Sn(NMe2)4 adsorbed on fluorinated wurtzite ZnO(10-10), with 11.9 F per nm² (adsorbed as the whole molecule, 0.75 per square nanometre) was studied in r²SCAN+rVV10 (remark: the surface is metastable, as it has a lower form; a bond of the surface opens), where its shortest bond from adsorbate Sn to surface F equals 2.27 angstrom, its shortest bond from adsorbate N to surface Zn equals 1.96 angstrom, its largest Δd(Sn-N) on adsorption equals 0.167 angstrom, its largest Δd(C-N) on adsorption equals 0.035 angstrom and its largest Δd(C-H) on adsorption equals -0.011 angstrom.

the reaction Co(cyclo[CCHCHCHCH])(Cp)* → Co(Cp)* + cyclo[CCHCHCHCH]* on Co/Si-terminated CoSi(100) was studied in RPBE//rev-vdW-DF2 (remark: this method puts whole depositions too far uphill), where its energy change of the surface reaction, each species adsorbed on its own equals -0.71 eV.

Within PBE0-D3(BJ)//ωB97X-D3(BJ), gas-phase SiCl₂(AsH₃) fragmenting into SiCl(AsH₃) and atomic chlorine (remark: not checked against measurements) is found to have a D_0 of 4.14 eV.

Within DFT-HSE06, an O vacancy holding one H (charge 0; as H on metal; the missing O was bonded to 2 In and 1 Ga; nearest metals Ga at 1.9 Å, In at 2.0 Å, In at 2.3 Å, Ga at 3.3 Å and Zn at 3.4 Å) in amorphous In-Ga-Zn-O (In:Ga:Zn = 3:2:1) (remark: not checked against measurements; a learned potential made the glass; it may ionize in a larger cell) is found to have an energy relative to the average of the two neighboring charge states (positive if this form is never stable) of 1.21 eV.

Within CCSD(T)//ωB97X-D3(BJ), Cl⁻ production by DEA to gas-phase RuCl₂ with RuCl as the neutral fragment (remark: not checked against measurements) is found to have a minimum energy thermochemically required for the reaction at 0 K of 0.53 eV.

an isolated Mo adatom on Ru(0001) with 25% Zn in the top layer was studied in transition-state theory on RPBE with PBEsol's prefactor (remark: not checked against measurements; the added element's arrangement is assumed), where its hopping rate per path in the easiest direction at 25 °C equals 2e-15 s⁻¹, its hopping rate per path in the easiest direction at 100 °C equals 6e-10 s⁻¹, its hopping rate per path in the easiest direction at 250 °C equals 0.0010 s⁻¹ and its hopping rate per path in the easiest direction at 400 °C equals 2.9 s⁻¹.

Within harmonic transition-state theory on rev-vdW-DF2, H transfer to the surface, AlH₂(N(CH₃)₃)* → AlH(N(CH₃)₃)* + H*, on Cu(111) (remark: this method missed its lab check on barriers) is found to have a log10 of the forward rate constant in s⁻¹ at 200 °C of 12.5, a log10 of the forward rate constant in s⁻¹ at 300 °C of 12.6, a log10 of the forward rate constant in s⁻¹ at 400 °C of 12.8 and a log10 kb (s⁻¹ per site, unit coverages) at 300 °C of 12.3.

adsorbed SO₂ on amorphous SiO₂ at an OH coverage of 4.1 groups per nm² (adsorbed as the whole molecule, 0.69 per square nanometre) was studied in ωB97M-V//r²SCAN+rVV10 (remark: the same calculation in r2SCAN+rVV10 missed its lab check; one small patch, and a learned potential made the glass; the surface is metastable, as it has a lower form; at best metastable, as a reacted form is lower in r2SCAN+rVV10), where its binding energy to the surface (negative if bound) equals -0.62 eV.

a self-supporting (112)-cut sheet of tetragonal anatase (I41/amd) TiO₂ made up of 6 layers of cations (adsorbate density 1 NH₃/29 Å² on each face) was studied in LDA on r²SCAN+rVV10 geometries (remark: not checked against measurements; sensitive to the arrangement of H), where its magnitude of the vacuum potential step across the slab equals 0.01 eV.

Within binary-encounter-Bethe (BEB) theory on Hartree-Fock orbitals with an ωB97M-V threshold, gaseous Hf(NMe2)3(OH) (name: tris(dimethylamido)(hydroxo)hafnium) (remark: not checked against measurements; Hartree-Fock's electronic state may differ from DFT's) is found to have a total EI cross section (50 eV) of 27.1 Å², a total EI cross section (70 eV) of 29.0 Å², a total EI cross section (100 eV) of 28.6 Å², a total EI cross section (200 eV) of 23.0 Å², a total EI cross section (500 eV) of 13.6 Å² and a total EI cross section (1000 eV) of 8.29 Å².

An O atom (bonded to 2 In and 1 Ga; 3.33 Å from the defect) (the higher in coupling of 2 such) at an O vacancy holding two H (charge +2; as one H on metal and a hydroxyl; the missing O was bonded to 3 In and 1 Ga; nearest metals In at 2.1 Å, Ga at 2.1 Å, In at 2.4 Å, In at 2.6 Å and In at 3.3 Å) in non-crystalline In-Ga oxide of metal composition In:Ga = 2:1 was studied in HSE06 on r²SCAN geometries (remark: such values missed their lab check; a learned potential made the glass), where its ¹⁷O QCC (C_Q) equals 5.78 MHz.

Within HSE06 (partly with r²SCAN force constants) + T-matrix and Boltzmann transport, Br on C's site in 3C-SiC in F-43m (charge +3, no free-carrier scattering, 1e20 defects/cm³) (remark: the same calculation in r2SCAN missed its lab check on dopants that give free carriers; the defect's scattering is probably a little low; may not be converged in the phonon mesh; from a small supercell, whose images affect the defect strongly) is found to have a lattice thermal conductivity (T = 300 K, boundary mean free path Λb = 20 nm) of 29.1 W/m-K, a lattice thermal conductivity (T = 300 K, boundary mean free path Λb = 100 nm) of 59.7 W/m-K and a lattice thermal conductivity (T = 300 K, boundary mean free path Λb = 1000 nm) of 94.5 W/m-K.